{"compound": "NaHgBiF6", "space_group": "P3", "system": "neutral F interstitial, 27-atom cell", "method": "PBEsol", "net spin moment of the cell [μB]": 1, "largest spin moment on one atom [μB]": 0.555}
{"compound": "GaIn4P5", "space_group": "I-4", "system": "neutral In vacancy, cell size N_atoms = 30", "method": "PBEsol", "remark": "doubtful", "net spin moment of the cell [μB]": 0.423, "largest spin moment on one atom [μB]": 0.054}
{"compound": "InLiI4O12", "system": "substitutional Sn impurity at the I site (site 2 of 2) in a sheet, substituted fraction x = 1/8", "method": "PBEsol+U", "net spin moment of the cell [μB]": 1, "largest spin moment on one atom [μB]": 0.760}
{"compound": "MoCaO4", "space_group": "I41/amd", "system": "substitutional Nb impurity at the Mo site, substituted fraction x = 1/6", "method": "LDA+U", "net spin moment of the cell [μB]": 1, "largest spin moment on one atom [μB]": 0.197}
{"compound": "AgCs2As", "space_group": "Cmcm", "system": "neutral Ag vacancy, cell size N_atoms = 32", "method": "r²SCAN+D4", "net spin moment of the cell [μB]": 1, "largest spin moment on one atom [μB]": 0.223}
{"compound": "Ge11Si5", "space_group": "Cm", "system": "neutral Ge vacancy (site 8 of 11), 48-atom cell", "method": "LDA", "remark": "doubtful", "net spin moment of the cell [μB]": 0.003, "largest spin moment on one atom [μB]": 0.000}
{"compound": "InSiS3", "system": "neutral Si antisite on the In site in a sheet, cell size N_atoms = 30", "method": "r2SCAN", "net spin moment of the cell [μB]": 1, "largest spin moment on one atom [μB]": 0.221}
{"compound": "MgLa3AlS7", "space_group": "P63", "system": "As substituting for S (site 3 of 3), 1 in 14", "method": "r²SCAN+D3(BJ)", "net spin moment of the cell [μB]": 1, "largest spin moment on one atom [μB]": 0.384}
{"compound": "inverse spinel In2MgO4", "space_group": "Imma", "system": "substitutional Ag impurity at the Mg site, substituted fraction x = 1/4", "method": "PBEsol+D3(BJ)", "remark": "doubtful", "net spin moment of the cell [μB]": 0.111, "largest spin moment on one atom [μB]": 0.050}
{"compound": "FeAlO4", "space_group": "I41md", "system": "neutral O vacancy (next to 2 Al and 1 Fe), 36-atom cell", "method": "WC", "remark": "not the ground state", "net spin moment of the cell [μB]": 18, "largest spin moment on one atom [μB]": 2.916}
{"compound": "Ca3N2", "space_group": "C2/m", "system": "substitutional C impurity at the N site (site 2 of 3), substituted fraction x = 1/12", "method": "r²SCAN+D3(BJ)-ATM", "net spin moment of the cell [μB]": 1, "largest spin moment on one atom [μB]": 0.657}
{"compound": "Al3In5As8", "space_group": "Cm", "system": "substitutional Fe impurity at the Al site (site 2 of 3), substituted fraction x = 1/6", "method": "r²SCAN+rVV10", "net spin moment of the cell [μB]": 5, "largest spin moment on one atom [μB]": 3.659}
{"compound": "In4Se3S", "space_group": "R3m", "system": "Pb substituting for In (site 1 of 4), 1 in 16", "method": "rVV10", "remark": "doubtful: the moment doesn't fit the electron count, so bands are partly filled on this k-mesh", "net spin moment of the cell [μB]": 0.630, "largest spin moment on one atom [μB]": 0.085}
{"compound": "Pb2CoWO6", "space_group": "C2/m", "system": "Ga substituting for Co, 1 in 4", "method": "r2SCAN", "remark": "not the ground state", "net spin moment of the cell [μB]": 8}
{"compound": "Cu3K2RbAs2", "space_group": "R-3m", "system": "substitutional Sn impurity at the As site, substituted fraction x = 1/8", "method": "optB88-vdW", "remark": "doubtful", "net spin moment of the cell [μB]": 0.002, "largest spin moment on one atom [μB]": 0.000}
{"compound": "CaZnO2", "space_group": "Pnma", "system": "neutral Ca vacancy, 32-atom cell", "method": "PBEsol", "remark": "doubtful: the moment doesn't fit the electron count, so bands are partly filled on this k-mesh", "net spin moment of the cell [μB]": 0.751, "largest spin moment on one atom [μB]": 0.113}
{"compound": "MnCs2F5", "space_group": "P4/mmm", "system": "substitutional Cd impurity at the Mn site, substituted fraction x = 1/4", "method": "PBEsol+U", "remark": "not the ground state", "net spin moment of the cell [μB]": 11, "largest spin moment on one atom [μB]": 3.414}
{"compound": "Ti2FeLiO6", "space_group": "R3", "system": "neutral O vacancy (site 2 of 2), cell size N_atoms = 40", "method": "PBEsol", "remark": "not the ground state", "net spin moment of the cell [μB]": 18, "largest spin moment on one atom [μB]": 3.663}
{"compound": "B1 BaO", "system": "substitutional As impurity at the O site, substituted fraction x = 1/16", "method": "vdW-DF-cx", "net spin moment of the cell [μB]": 0.999, "largest spin moment on one atom [μB]": 0.297}
{"compound": "NiLaO3", "space_group": "Imma", "system": "substitutional Zn impurity at the Ni site, substituted fraction x = 1/8", "method": "HISS", "net spin moment of the cell [μB]": 6, "largest spin moment on one atom [μB]": 1.599}
{"compound": "ZnSr2BaF8", "space_group": "P2/m", "system": "neutral F vacancy (4-fold site), cell size N_atoms = 36", "method": "r2SCAN", "net spin moment of the cell [μB]": 1, "largest spin moment on one atom [μB]": 0.248}
{"compound": "ScLaB2O6", "space_group": "R-3", "system": "substitutional Sr impurity at the La site, substituted fraction x = 1/4", "method": "PBEsol", "remark": "doubtful: the moment doesn't fit the electron count, so bands are partly filled on this k-mesh", "net spin moment of the cell [μB]": 0.797, "largest spin moment on one atom [μB]": 0.043}
{"compound": "GaIn2N3", "space_group": "P31m", "system": "neutral In vacancy (site 2 of 2), cell size N_atoms = 36", "method": "TASK", "net spin moment of the cell [μB]": 3, "largest spin moment on one atom [μB]": 0.612}
{"compound": "GaNaGeO4", "space_group": "I-4", "system": "substitutional N impurity at the O site, substituted fraction x = 1/20", "method": "PBEsol+D3", "remark": "doubtful: it relaxed to a cell whose proportions differ from the given one's by over 8%", "net spin moment of the cell [μB]": 1, "largest spin moment on one atom [μB]": 0.893}
{"compound": "TiS3", "space_group": "P21/m", "system": "Bi substituting for Ti, 1 in 8", "method": "PBEsol", "remark": "doubtful", "net spin moment of the cell [μB]": 0.330, "largest spin moment on one atom [μB]": 0.022}
{"compound": "kesterite SnZnCu2Se4", "system": "substitutional Co impurity at the Cu site (site 1 of 2), substituted fraction x = 1/8", "method": "r2SCAN", "remark": "doubtful: the moment doesn't fit the electron count, so bands are partly filled on this k-mesh", "net spin moment of the cell [μB]": 2.427, "largest spin moment on one atom [μB]": 2.249}
{"compound": "Ba4SeTe3", "space_group": "Cmmm", "system": "neutral Ba vacancy (next to 2 Se and 4 Te), cell size N_atoms = 32", "method": "PBEsol+SOC", "remark": "doubtful: the moment doesn't fit the electron count, so bands are partly filled on this k-mesh", "net spin moment of the cell [μB]": 0.851, "largest spin moment on one atom [μB]": 0.114, "largest orbital moment on one atom, in size [μB]": 0.035}
{"compound": "akimotoite (MgSiO3)", "space_group": "R-3", "system": "H substituting for O, 1 in 42", "method": "PBEsol", "remark": "doubtful: the cell isn't fully relaxed", "net spin moment of the cell [μB]": 1, "largest spin moment on one atom [μB]": 0.106}
{"compound": "scheelite-type WBaO4", "space_group": "I41/a", "system": "substitutional Ir impurity at the W site, substituted fraction x = 1/4", "method": "LAK", "net spin moment of the cell [μB]": 1, "largest spin moment on one atom [μB]": 0.489}
{"compound": "NbLaSr2N4", "space_group": "Pmn21", "system": "neutral Nb vacancy, cell size N_atoms = 32", "method": "LDA", "net spin moment of the cell [μB]": 5}
{"compound": "MgTe", "space_group": "F-43m", "system": "substitutional Ge impurity at the Te site, substituted fraction x = 1/16", "method": "r²SCAN+D3(BJ)", "net spin moment of the cell [μB]": 2, "largest spin moment on one atom [μB]": 0.703}
{"compound": "PdRb2P2", "space_group": "Cmcm", "system": "neutral P interstitial, cell size N_atoms = 30", "method": "WC", "net spin moment of the cell [μB]": 1, "largest spin moment on one atom [μB]": 0.160}